Computed values

| Compound | Space group | Case | experimental value | Method | Remark | Result |
|---|---|---|---|---|---|---|
| SnGeSi2C2 | Pmm2 | 2 + 2 superlattice | - | PET-OMat-S (machine-learned potential) | - | average volume per atom 15.6 Å3/atom |
| IrAl5 | P4/mmm | - | - | SCAN | - | density of states within about 0.4 eV of the Fermi energy 0.321 states/eV per atom |
| MoMnFeGa | F-43m | - | - | DFT (PBEsol) | - | lattice parameter a 5.794 Å; ρ 9.439 g cm⁻³; average nearest-neighbour interatomic distance 2.509 Å; average bond length from Fe to its 8 closest atoms 2.509 Å |
| A15 Nb3Ge | Pm-3n | - | band gap = 0 eV (A15, a metal, no gap) | PBEsol+SOC | - | theoretical energy gap 0.00 eV |
| PdAgAuSe | C2/m | 2 + 2 superlattice | - | r2SCAN meta-GGA | - | theoretical energy gap 0.00 eV |
| Pt3PdCoNiSi3Ge3 | P1 | periodic 2/2 multilayer | - | DFT (PBEsol) | - | formation energy from the elements -0.48 eV per atom |
| In3P2As | I-4m2 | - | - | HSE06 hybrid DFT | - | lattice parameter a 4.220 Å; cell parameter along the c axis 17.89 Å; ρ 5.016 g cm⁻³; average nearest-neighbour interatomic distance 2.575 Å; average bond length from In to its 4 closest atoms 2.584 Å |
| SrRhO | P4_2/mmc | - | - | SevenNet-l3i5 (machine-learned potential) | doubtful: it relaxed to a cell whose proportions differ from the given one's by over 8% | formation energy from the elements -1.13 eV per atom |
| Sb2SSe2 | - | freestanding sheet, 2L, parallel orientation, Se eclipsing Se | - | HSE06+D3 | - | theoretical direct band gap 0.936 eV; binding energy per unit area between the two layers 0.159 J m-2 |
| 211 MAX phase V2AlC | - | - | - | PET-MAD-S 1.6 (machine-learned potential) | - | average volume per atom 11.8 Å3/atom |
| In2Se | R-3m | - | In2Se (phase not stated): density = 6.17 g/cm³ | r2SCAN meta-GGA | - | ρ 6.201 g cm⁻³; average nearest-neighbour interatomic distance 2.930 Å; lattice parameter a 4.097 Å; cell parameter along the c axis 34.11 Å; average bond length from Se to its 6 closest atoms 2.952 Å |
| Sc6SiGeS4 | Pmmm | periodic 1/1 multilayer | - | r2SCAN meta-GGA | - | density of states within about 0.4 eV of the Fermi energy 0.307 states/eV per atom |